We ran GGA-PBEsol on Ir randomly substituted for Al in IrAl (space group Pm-3m, #221) (11.8 per 100 lattice sites, or 24% of the Al sites) (remark: a cell changed shape, which a film might not allow) and found that its shortest distance from Al to the nearest Al is 2.68 Å, its shortest distance from Al to the nearest Ir is 2.47 Å and its shortest distance from Ir to the nearest Ir is 2.51 Å.
We ran GGA-PBEsol on site-exchange disorder in RhAl (space group Pm-3m, #221) (long-range order parameter 0.75, where 1 is ordered and 0 random) and found that its shortest distance from Al to the nearest Al is 2.53 Å, its shortest distance from Al to the nearest Rh is 2.33 Å and its shortest distance from Rh to the nearest Rh is 2.54 Å.
We ran GGA-PBEsol on site-exchange disorder in ScAl (space group Pm-3m, #221) (long-range order parameter 0.75, where 1 is ordered and 0 random) and found that its shortest distance from Al to the nearest Al is 2.63 Å, its shortest distance from Al to the nearest Sc is 2.73 Å and its shortest distance from Sc to the nearest Sc is 2.86 Å.